Calculated properties

SiO2 film on the Si(001) substrate in model 3, Si vacancy (charge -1; spin moment 1 μB; 8.8 Å into the Si from the interface; nearest its centre are Si at 0.8 Å, Si at 2.1 Å and Si at 2.2 Å) in a stack / PBEsol on HSE06 geometries (remark: atoms' shifts narrowly missed their lab check; one small model of the interface; atoms move off their sites) / defect-induced Si 2p BE shift in the initial-state approximation (one atom, 3.6 Å from the defect center) -0.10 eV / defect-induced Si 2p core-level binding energy shift (initial-state approximation, mean of 2 atoms at 3.7 Å from the defect centre) -0.14 eV / defect-induced Si 2p XPS binding energy shift in the initial-state approximation for the one atom of the lower-valued of 2 types located 3.8 Å from the center of the defect -0.36 eV / defect-induced initial-state Si 2p binding-energy shift averaged over 2 atoms 3.8 Å from the defect center (higher-valued of 2 site types at that distance) -0.28 eV / defect-induced Si 2p core-level binding energy shift (initial-state approximation, mean of 3 atoms at 3.9 Å from the defect centre) -0.37 eV / defect-induced Si 2p BE shift in the initial-state approximation (one atom, 4.0 Å from the defect center) -0.22 eV
polar o-HfO2 with 6.25% of the cations replaced by Al and 1.56% of the O sites left vacant as compensation, (001)-oriented film at -3% biaxial strain, single Hf30Al2O63 special quasirandom structure / r²SCAN+rVV10 / Q_Bader(Al), mean 2.60 e / Q_Bader(Hf), mean 2.72 e / Q_Bader(O), mean -1.38 e
ligand-exchange pathway from IrF6 + SiCl4 to IrClF5 + SiCl3F in the gas phase / transition-state theory with Eckart tunneling on PBE0-D3(BJ)//ωB97X-D3(BJ) (remark: not checked against measurements; strong spin-orbit coupling is left out) / log10 of the high-pressure-limit rate constant (cm³ molecule⁻¹ s⁻¹) at 100 °C -27.7 / log10 of the high-pressure-limit rate constant (cm³ molecule⁻¹ s⁻¹) at 200 °C -24.7 / log10 of the high-pressure-limit rate constant (cm³ molecule⁻¹ s⁻¹) at 300 °C -22.7 / log10 of the high-pressure-limit rate constant (cm³ molecule⁻¹ s⁻¹) at 400 °C -21.3
Ge, substitutional Ag (Ag_Ge) / HSE06 / nearest-neighbour Ag–Ge distance, charge state -2 2.41 Å / displacement of Ag from the lattice site in charge state -2 0.04 Å
TaP (I4_1md), isolated [100] nanowire with a diameter of 1.2 nm, made, modeled as a periodic Ta12P12 cell of 24 atoms / RPBE on rescaled r²SCAN geometries (remark: not checked against measurements) / formation energy per atom relative to the parent bulk crystal at 0 K 0.764 eV/atom / excess energy per unit nominal surface area at 0 K 2.30 J/m^2
loss of one O atom from adsorbed CH3O to the surface, forming CH3* and O*, on Si-terminated MoSi2(112) in the tetragonal phase / optB88-vdW//rev-vdW-DF2 (remark: not checked against measurements) / reaction energy at infinite separation of the adsorbed species -0.99 eV
orthorhombic HfO2(100)/amorphous SiO2 stack, O atom (bonded to 3 Hf at 2.04 to 2.12 Å; 5.7 Å into the orthorhombic HfO2 from the interface) in a stack / HSE06 ΔSCF (remark: atoms' shifts narrowly missed their lab check; one small model of the interface) / O 1s core-electron binding-energy shift ΔE_b against the site-averaged value inside orthorhombic HfO2 -0.08 eV
adsorbate-free AlN(11-20), reaction In(CH3)3(g) → In(CH3)2* + CH3* (dissociative adsorption; In(CH3)2 goes to the N atom and CH3 to the Al atom) at two bonded surface atoms (bare Al and bare N), 1.07 nm² supercell / rev-vdW-DF2//r²SCAN+rVV10 (remark: r2SCAN+rVV10 missed its lab check on barriers; a lower path may exist; the saddle covers only part of the step) / transition-state energy relative to the adsorbed state 0.32 eV / E_TS relative to separated reactants -1.62 eV
tricarbonyl(2,3-dimethylbutadiene)ruthenium adsorbed on amorphous Si3N4 with 4.3 NH2 and 4.3 NH per nm², coverage 0.86 × 10¹⁴ cm⁻², molecular state / r²SCAN+rVV10 (remark: one small patch, and a learned potential made the glass; the surface is metastable, as it has a lower form) / substrate deformation energy E_def,sub 0.02 eV / molecular deformation energy on adsorption 0.01 eV / E_int between the deformed adsorbate and surface -0.75 eV / non-local van der Waals contribution to the adsorption energy -0.47 eV
amorphous Al2O3 with 7.2 OH per nm², reaction Mo(CO)6 → Mo(CO)5* + CO at a full inhibitor layer of butylphosphonic acid (bound by BuPO3H2 + OH* → PC4H10O3* + H2O; 5.4 per nm²), less one molecule per cell,, 1.11 nm² cell, gas at 10 Pa / transition-state theory on r²SCAN+rVV10 (remark: not checked against measurements; from a constrained structure, not a true saddle; one patch of a glass that a learned potential made; the reference layer relaxed to a lower form; the slab has a lower form; with estimated vibrations) / log10 of the pre-exponential factor for the reaction from the adsorbed state in s⁻¹ at 250 °C 12.3 / log10 of the rate constant from the adsorbed state in s⁻¹ at 250 °C -34.1
the reaction CH2CH* → CH2C* + H* on W(110) / rev-vdW-DF2 (remark: this method missed its lab check) / forward activation barrier from the adsorbed reactant 0.70 eV
cubic Laves phase HfZn2 / r²SCAN+rVV10//rev-vdW-DF2 (remark: not checked against measurements) / Δ_fG at T = 200 °C within the harmonic approximation -0.280 eV/atom / Δ_fG at T = 300 °C within the harmonic approximation -0.276 eV/atom / Δ_fG at T = 400 °C within the harmonic approximation -0.271 eV/atom
bare RuAl(110), surface Ru atom (bonded to 6 Al and 4 Ru, and to Cl of the adsorbate; level with the adsorbate-free surface's top heavy atom; one of 2 alike) beside reacted MoCl5 (split into Cl4Mo (on Al and Ru) and Cl (on Al and Ru)), coverage 1.00 per nm² / r²SCAN ΔSCF on r²SCAN+rVV10 geometries (remark: its lab check passed, but had no case like this; its calibration, in a metal, may not carry over; other products may be lower) / Ru 3d5/2 BE (vs. E_F, one-point calibration to experiment) 278.60 eV
Sc-doped polar orthorhombic (Pca2_1) Hf0.5Zr0.5O2 with Sc on 6.25% of cation sites, compensating vacancies on 1.56% and uncompensated vacancies on 1.56% of the O sites, zero external stress, one Hf15Zr15Sc2O62 SQS supercell, one domain, index 1 for the long axis and 3 for the polar axis, pointing along P relative to fluorite / PBEsol (remark: not checked against measurements) / stiffness tensor element c44 80 GPa / stiffness tensor element c55 80 GPa / stiffness tensor element c66 114 GPa
hydroxylated α-cristobalite SiO2(101) (single silanols, 4.9 OH/nm²), N atom (in a molecule with no bond to the surface; bonded to 3 C; accepting an H bond from O) of intact adsorbed NEt3, coverage 0.61 × 10¹⁴ cm⁻² / HSE06 ΔSCF on r²SCAN+rVV10 geometries (remark: its lab check passed, but had no case like this) / nitrogen 1s ionisation energy referred to the adsorbate-free surface's vacuum level after calibration against a single measured line 405.24 eV
zinc-blende AlAs (F-43m), interstitial Au / HSE06 (remark: a lower state may be missing; a charge may not be stable; this method missed its lab check on levels) / ZPL energy for hole capture by the 0 charge state 1.64 eV / Franck–Condon shift for hole capture at charge 0 0.36 eV / mean phonon energy of the q → q + 1 hole-capture transition with q = 0 27 meV / classical barrier height E_b for nonradiative h⁺ capture at q = 0 1.15 eV / emission maximum assuming radiative hole capture by a center of charge 0 1.28 eV / FWHM at 300 K of the luminescence from hole capture by a centre of charge 0 0.33 eV
fivefold-coordinated site on ScF3(100), reaction Sc* + 3 F* + 3 Sn(acac)2(g) → Sc vacancy + Sc(acac)3(g) + 3 SnF(acac)(g) at a top Sc atom (originally bonded to 5 F), 1.62 nm² supercell / r²SCAN+rVV10 (remark: this method missed its lab check on which materials etch; the vacancy's form may be peculiar to r2SCAN+rVV10) / overall reaction energy, normalized per atom removed 3.45 eV
atomic Br adsorbed on Si-terminated tetragonal WSi2(112) / RPBE//rev-vdW-DF2 (remark: the same calculation in rev-vdW-DF2 missed its lab check on binding energies) / harmonic free energy of adsorption at 10 Pa and 200 °C -1.95 eV / harmonic free energy of adsorption at 10 Pa and 300 °C -1.75 eV / harmonic free energy of adsorption at 10 Pa and 400 °C -1.55 eV
slab of Mo(110) with preadsorbed O (0.50 ML, 2×1 pattern, threefold hollow positions) and 7.2 Cl atoms subsequently adsorbed per nm², reaction 1/2 Cl2(g) → Cl(surface), 1.12 nm² supercell / r²SCAN+rVV10 (remark: this method missed its lab check; a rebuilt layer, which a real surface needn't reach) / average ΔE of reaction over the coverage range from zero to the present coverage -2.17 eV / avg. reaction energy, initial coverage 3.6 nm⁻², final coverage as stated -1.67 eV
am-In2O3, In atom (bonded to 6 O at 2.05 to 2.54 Å), pristine structure from quench run 3 / r²SCAN with semicore states (remark: such values missed their lab check, which had only other elements; a learned potential made the glass) / C_Q(¹¹⁵In) 319 MHz
the reaction cyclo[CH2CH2CHCHCH]* → CpH* + H* on Si-terminated MnP-type RhSi(011) (axes b < a < c) / rev-vdW-DF2 / transition-state C–H bond length for the bond being broken 1.70 Å / absolute value of the transition-state imaginary frequency, frozen slab 679 cm⁻¹ / net Bader charge on the adsorbate in the activated complex -0.96 e / zero-point vibrational energy correction to the forward reaction barrier -0.15 eV
reaction Ru(Me-amd)2* + O* → Ru(CH3NC(CH3)NCH2)(Me-amd)* + OH* on Ru(10-11), Me-amd: N,N'-dimethylacetamidinate / r²SCAN+rVV10//rev-vdW-DF2 (remark: the same calculation in rev-vdW-DF2 missed its lab check) / reaction barrier referenced to the separately adsorbed reactants 1.24 eV
step in which adsorbed CH2C and adsorbed O react to give adsorbed CHC and adsorbed OH on Cu(111) / harmonic transition-state theory on optB88-vdW//rev-vdW-DF2 (remark: the same calculation in rev-vdW-DF2 missed its lab check on barriers) / log10 of the forward rate constant in s⁻¹ at 200 °C, per site at unit coverages 5.8 / log10 of the forward rate constant in s⁻¹ at 300 °C, per site at unit coverages 7.0 / log10 of the forward rate constant in s⁻¹ at 400 °C, per site at unit coverages 7.9 / base-10 logarithm of the per-site reverse rate constant in s⁻¹ at 300 °C and unit coverages 5.4
antipolar orthorhombic (Pbca) ZrO2 with Sc on 6.25% of the cation sites and Ta on 6.25% of the cation sites, stress-free, one quasi-random Zr28Sc2Ta2O64 cell / r²SCAN+rVV10 (remark: not checked against measurements) / shortest pseudocubic lattice parameter 5.016 Å / intermediate pseudocubic lattice parameter 5.070 Å / longest pseudocubic lattice parameter 5.245 Å
aqueous Nb-O scission with HF2⁻ as the etching species (NbO(OH)2-ONbO(OH)2 cluster for Nb2O5), microsolvated by 3 extra waters, 1 mol/L etchant, metal binds the entering ligand first / ωB97M-V/SMD//B3LYP-D4 (remark: this method missed its lab check; the metal has fewer neighbors than in many solids, so may react far more easily than its film; the metal may hold too few waters; ωB97M-V's barriers on metals are below measured ones; forms with a further bridge, which can be much lower, were left out) / largest free energy barrier at 25 °C measured from the reactants or any preceding minimum 46.4 kJ mol⁻¹ / decadic logarithm of the Eyring–Polanyi rate per bond in s⁻¹ at 25 °C with etchant at 1 mol dm⁻³ 4.7
Li2ZnGe (P6_3/mmc), cell and coordinates from the r²SCAN meta-GGA / LAK + Boltzmann transport with a constant mean free path (remark: not checked against measurements) / orbital contribution to the transverse MR ratio (3-axis avg., B·λ = 100 T·nm) 3.0 % / orbital contribution to the transverse MR ratio (3-axis avg., B·λ = 1000 T·nm) 66 % / orbital LMR at B × MFP = 100 T nm (mean of three axes) 0.22 % / orbital LMR at B × MFP = 1000 T nm (mean of three axes) 3.4 %
H interstitial in an amorphous In-Ga mixed oxide (In:Ga = 1:2 by moles of metal), site-averaged, E_F at the CBM, relative to ½H2 / HSE06 (relaxed in HSE06) (remark: a learned potential made the glass; not checked against measurements; some of its traps are shallow in r2SCAN, and may ionise in a larger cell) / E^f (q = -1) 0.59 eV
TiN(001)/a-ZrO2/TiN(001) stack with 5.2 additional O atoms per nm², IF1 / HSE06 (remark: one small model of the interface; this method failed its lab check on electron barriers) / metal/oxide valence band offset, E_F − E_V(oxide) 2.93 eV
monoclinic HfO2, substitutional Mg on the Hf site (Mg_Hf), N↑ − N↓ equivalent to 2 μB at q = +2 and 1 μB at q = +1 / DD-r²SCAN (remark: the same atoms are lower as another defect; such values missed their lab check) / ħω_eff, charge state q = +2, along the +2/+1 configuration coordinate 26 meV / E(q = +1, R_eq of q = +2) − E(q = +1, R_eq of q = +1) 1.36 eV / Huang–Rhys S of the final charge state +1 after a vertical transition at the geometry of charge state +2 41 / ħω_eff, charge state q = +1, along the +2/+1 configuration coordinate 29 meV / emission linewidth at 0 K for electron capture by the +2 charge state 0.54 eV
the gas-phase reaction Nb(NMe2)5 + H2O → Nb(NMe2)4(OH) + HNMe2 / ωB97M(2)//PBE0-D3(BJ) (remark: not checked against measurements; the reactants first form a complex; the barrier from the reactants' complex may be much higher) / apparent enthalpy barrier of the single step at 298 K, relative to infinitely separated reactants -13.4 kJ mol⁻¹
Cu2O(100) with 5.6 bridging OH/nm² (model of native copper oxide), reaction O-H* + WF6 → O-WF5* + HF, surface cell area 1.43 nm² / r²SCAN+rVV10 / q_Bader of the reacting O atom at the transition state -1.18 e / q_Bader of the reacting H atom at the transition state 0.67 e / q_Bader of the reacting W atom at the transition state 3.30 e / q_Bader of the reacting F atom at the transition state -0.69 e
amorphous indium gallium zinc oxide with an atomic ratio of In:Ga:Zn = 1:1:4, Zn atom (bonded to 4 O at 1.94 to 2.11 Å), pristine structure from quench run 4 / HSE06 on r²SCAN geometries (remark: such values missed their lab check; a learned potential made the glass) / nuclear quadrupole coupling constant C_Q of ⁶⁷Zn 20.1 MHz